Simulation summary

B2GP-PLYP-D3(BJ)//ωB97X-D3(BJ) run on gas-phase dissociative electron attachment e⁻ + Te(SiMe3)Cl → Te(SiMe3) + Cl⁻ (remark: not checked against measurements) finished: thermodynamic energy threshold E_thr at 0 K = -0.96 eV
ωB97M-V//ωB97X-D3(BJ) run on gas-phase dissociative ionization e⁻ + ZnH(tBu) → Zn(tBu) + H⁺ + 2 e⁻ (remark: not checked against measurements) finished: thermodynamic energy threshold E_thr at 0 K = 16.67 eV
ωB97M-V//ωB97X-D3(BJ) run on gas-phase IrCl⁺ production via e⁻ + IrCl(NH2) → IrCl⁺ + NH2 + 2e⁻ (remark: not checked against measurements; a ground state's spin is unsure) finished: thermodynamic energy threshold E_thr at 0 K = 12.39 eV
r2SCAN-D4//ωB97X-D3(BJ) run on gas-phase dissociative ionization e⁻ + SiMe3(NH2) → SiMe2(NH2)⁺ + CH3 + 2 e⁻ (remark: not checked against measurements) finished: thermodynamic energy threshold E_thr at 0 K = 9.34 eV
CCSD(T)//ωB97X-D3(BJ) run on CoBr(CO)⁻ + CO⁺ ion-pair channel of gas-phase CoBr(CO)2 under electron impact (remark: not checked against measurements) finished: thermodynamic energy threshold E_thr at 0 K = 12.95 eV
PBE0-D3(BJ)//ωB97X-D3(BJ) run on the gas-phase dissociative ionization e⁻ + SnCl3(OAc) → SnCl3 + OAc⁺ (rearranged) + 2 e⁻ (remark: not checked against measurements) finished: thermodynamic energy threshold E_thr at 0 K = 11.24 eV
r2SCAN-D4//ωB97X-D3(BJ) run on gas-phase dissociative ionization e⁻ + RuMe → Ru⁺ + CH3 + 2 e⁻ (remark: not checked against measurements; an atom's spin-orbit lowering may be too small) finished: thermodynamic energy threshold E_thr at 0 K = 9.74 eV
CCSD(T)//ωB97X-D3(BJ) run on gas-phase dissociative electron attachment e⁻ + SnH2Me2 → SnHMe2 + H⁻ (remark: not checked against measurements) finished: thermodynamic energy threshold E_thr at 0 K = 2.54 eV
CCSD(T)//ωB97X-D3(BJ) run on gas-phase DEA reaction ScI2 + e⁻ → ScI + I⁻ (remark: not checked against measurements; a ground state's spin is unsure) finished: thermodynamic energy threshold E_thr at 0 K = 0.70 eV
B2GP-PLYP-D3(BJ)//ωB97X-D3(BJ) run on the gas-phase dissociative ionization e⁻ + GeI → Ge⁺ + I + 2 e⁻ (remark: not checked against measurements) finished: thermodynamic energy threshold E_thr at 0 K = 10.63 eV
PBE0-D3(BJ)//ωB97X-D3(BJ) run on gas-phase dissociative ionization e⁻ + AlMe2(NCO) → AlMe(NCO) + CH3⁺ + 2 e⁻ (remark: not checked against measurements) finished: thermodynamic energy threshold E_thr at 0 K = 13.42 eV
CCSD(T)//ωB97X-D3(BJ) run on gas-phase DEA reaction CF3CH2CH3 + e⁻ → CH3CHCF3 + H⁻, parent molecule: 1,1,1-trifluoropropane (remark: not checked against measurements) finished: thermodynamic energy threshold E_thr at 0 K = 3.59 eV
CCSD(T)//ωB97X-D3(BJ) run on the gas-phase dissociative ionization e⁻ + CF3CH=CF2 → CF3CCF2 + H⁺ + 2 e⁻, parent molecule: 1,1,3,3,3-pentafluoropropene finished: thermodynamic energy threshold E_thr at 0 K = 18.67 eV
PBE0-D3(BJ)//ωB97X-D3(BJ) run on S⁻ + TeS⁺ ion-pair channel of gas-phase TeS2 under electron impact (remark: not checked against measurements) finished: thermodynamic energy threshold E_thr at 0 K = 9.27 eV
r2SCAN-D4//ωB97X-D3(BJ) run on gas-phase dissociative electron attachment e⁻ + Sn(CH2SiMe3)Cl3 → Sn(CH2SiMe3)Cl2 + Cl⁻ (remark: not checked against measurements) finished: thermodynamic energy threshold E_thr at 0 K = 0.10 eV
ωB97M-V//ωB97X-D3(BJ) run on the gas-phase dissociative ionization e⁻ + CF2ClBr → CFClBr + F⁺ + 2 e⁻ finished: thermodynamic energy threshold E_thr at 0 K = 22.35 eV